DFT results

With WC, we obtain for CuInTe2 in I-42d (remark: doubtful: the gap is so narrow that the bands may be crossed or inverted) a calculated minimum direct band gap of 0.065 eV. In the lab, it shows a band gap of 0.95 eV (chalcopyrite, 298 K).
Calculations on Zn7S2Se2Te3 in R3m with PBEsol yield a conduction-band effective mass of 0.10 m_0.
Calculations on Mg6Hf2ZrIn3 in C2/m, no. 12 (at 2 GPa) with HSE06 yield a mean density of states in a window of roughly ±0.4 eV centred on E_F of 0.350 states/eV per atom.
Calculations on calcium titanate-type magnesium aluminum oxide with r2SCAN+rVV10 yield a calculated energy gap of 6.19 eV.
With r2SCAN, we obtain for PbMgCd2TeSSe2 in P1, no. 1 a static dielectric constant of 11.3.
Calculations on LiAsSe2 in R3m, no. 160 with PBEsol yield a frequency of the lowest Γ-point optical mode (negative values denote imaginary frequencies) of 89.53 1/cm.
With PBEsol, we obtain for Mg3BN3 (magnesium boron nitride) in P4/mmm, no. 123 (+1.2% shear, axes [110] and [001]) (remark: without LO-TO splitting) a top zone-centre optical mode of 1741 1/cm.
With r2SCAN, we obtain for RbK2LaCl6 in R3, no. 146 (uniaxial strain ε = +3% along [0001]) an energy difference ΔE with respect to the unstrained lattice of 0.962 meV per atom and a stress along the uniaxial loading direction (positive for tension) of 0.291 GPa.
Calculations on LaW2SiGeC in P4mm with r2SCAN yield a V/N of 16.7 Å³ per atom.
Calculations on ZrSeTe in C2/m (+0.8% uniaxial strain along [100]) with rVV10 (remark: without LO-TO splitting) yield a top zone-centre optical mode of 222 1/cm.
With LDA, we obtain for Na2MnSnS4 in I-4, no. 82 ((001)-plane biaxial strain: +3%) a largest on-site spin moment of 4.067 μB.
Calculations on Zr2Cd in P63/mmc, no. 194 with r2SCAN yield a V/N of 22.2 Å³ per atom.